Computed values

| compound | system | theory | remark | lowest principal value of the elastic dipole (positive if it expands the crystal) (charge +1, Fermi level at the valence band top) [eV] | middle principal value of the elastic dipole (positive if it expands the crystal) (charge +1, Fermi level at the valence band top) [eV] | highest principal value of the elastic dipole (positive if it expands the crystal) (charge +1, Fermi level at the valence band top) [eV] |
|---|---|---|---|---|---|---|
| zircon-type ZrSiO4 | In at an interstitial site, at the lowest point of the migration energy curve | HSE06 | not checked against measurements | 14.4 | 22.3 | 38.2 |